formula; symmetry; case; method; remark; conduction-band effective mass [mₑ]; measured
bronze-phase TiO₂; -; +2.4% biaxial strain parallel to (010), zero out-of-plane strain; PBEsol; -; 1.94; unstrained TiO2 (anatase, I41/amd): electron mass = 1 m_e (smallest effective mass, slightly oxygen-deficient)
SnSiO4; C2/m; -; PBEsol; -; 0.29; -
CsRbPb₂F₆; P4/mmm; -; PBEsol; -; 0.44; -
FeGa₃; P4₂/mnm; -; LDA; doubtful; 1.01; -
Pb₂ZnO₃; C2/m; -; PBEsol; -; 0.72; -
Y₂Pd₂SiTe; R3m; -; PBEsol; doubtful: the gap is so narrow that the bands may be inverted; 0.39; -
BN; P6₃/mmc; biaxially strained by +2.4% in the (0001) plane; PBEsol; -; 0.55; -
MgCdTi₂O₆; R3; uniaxial strain ∥ [11̄00]: +1.2%; PBE; doubtful; 2.72; -
In₃AlN₄; Pc; -; PBE; -; 0.08; -
Cd₃ZnSeTe₃; R3m; pressure: 1.5 GPa; LDA; -; 0.06; -
AlGa₃O₆; Cm; +2% uniaxial deformation along [001], cell otherwise fixed; PBE; -; 0.25; -
Al₂PAs; P4̄m2; -; PBEsol+D3(BJ)+SOC; -; 0.29; -
15R-SiC; R3m; -0.5% biaxial strain in the (0001) plane; AM05; -; 0.35; unstrained SiC (15R, R3m): electron mass = 1 m_e
MgZn₅Se₆; R3; -; PBE; -; 0.11; -
MgCdZnS₃; P3m1; +2.4% biaxial strain parallel to (0001), zero out-of-plane strain; PBE; -; 0.17; -
Sc2In2Al3N7; R3m; -3% biaxial strain in the (0001) plane; PBEsol; -; 0.47; -
Sr₂HgCrS₄; P4/mmm; strained +4.5% in shear between [001] and [100]; PBEsol; doubtful; 0.53; -
O3-NaCoO₂; -; -; PBEsol; -; 1.06; -
CdSnO₂; P4mm; -; r2SCAN+rVV10; -; 0.34; -
BaBi₂Te₄; -; sheet; LDA; -; 0.11; -
In₄AlGaSe₃S₃; Cm; -; PBE+D3(BJ); -; 0.26; -
Sn₂ZrTiO₆; P4mm; -; revTPSS; doubtful; 0.91; -
GeSc₂Se₂Te₂; I4̄m2; +2.25% uniaxial deformation along [100], cell otherwise fixed; r2SCAN; -; 0.41; -
Sb2PAsS6; Cm; -; PBE+D3(BJ); -; 0.59; -
Hf₃ZrO₈; Amm2; -; PBE; -; 0.89; -
Sr₂TlAsI₂; P6̄m2; -; PBE; doubtful: the gap is so narrow that the bands may be inverted; 0.85; -
ScAlP₂; P3m1; -; PBE; -; 0.87; -
Li₇Ag₂N₃; R3̄m; -; PBE; -; 0.24; -
Sc4GaAlAs6; P3m1; -; PBE; -; 0.13; -
Al₂TaPO₈; P2; -; r2SCAN+rVV10; doubtful; 2.14; -
Ti2N2O; Cmc21; -; PBE; -; 0.94; -
HfWO5; C2; +3.6% biaxial strain in the (100) plane, other dimensions held; r2SCAN; -; 2.29; -